zirconium boride (No. 191), vacancy-mediated migration of Os, on the Zr sublattice, in a pair with one Zr vacancy
functional: r2SCAN meta-GGA
Q_B(Os, TS) from Bader charge analysis: -0.23 e
m_Os at the TS: 0 Bohr magnetons
defect relaxation volume in the saddle-point configuration: -2.0 Å3
d_min(Os-B) at the TS: 2.29 Å
d_min(Os-Zr) at the TS: 2.64 Å

wolfram (No. 223), vacancy-mediated migration of Os, on the W sublattice, in a pair with one W vacancy
functional: r2SCAN meta-GGA
Bader charge on Os in the most stable configuration: -1.35 e
μ(Os) in the lowest-energy state: 0 Bohr magnetons
ground-state relaxation volume: -8.8 Å3
shortest Os-W distance in the lowest-energy state: 2.73 Å

Nb4N3 (No. 139), Os in an interstitial position
functional: r2SCAN meta-GGA
QTAIM atomic charge q(Os): -1.33 e
local magnetic moment on Os: 0 Bohr magnetons
defect relaxation volume: 18.1 Å3
minimum Os-Nb distance: 2.32 Å